Ru(CH2CHCH2)2(cod) adsorbed on Ru(0001) precovered with 10.1 H per nm², 1.59 nm² cell, cod: 1,5-cyclooctadiene by rev-vdW-DF2 (remark: the search may have missed a lower arrangement of the layer) -> shortest interfacial C–Ru bond, adsorbate C to surface Ru 2.32 Å, length of the longest Ru-C bond within the adsorbed species 2.39 Å, r$_{max}$(C–C), adsorbate-internal bonds 1.54 Å